Computed values

Compound & Symmetry & System & Theory & Bader charge of the Ce atom (defect charge +1) [e] & Bader charge of the Ce atom (defect charge 0) [e] & Bader charge of the Ce atom (defect charge -1) [e] \\
\hline
YAl3N4 & Cm & cerium replacing aluminum, ordered compound, not a random alloy, Wyckoff site 2a, 4 × N at d_avg = 1.96 Å & r²SCAN & 2.02 & 1.79 & 1.47 \\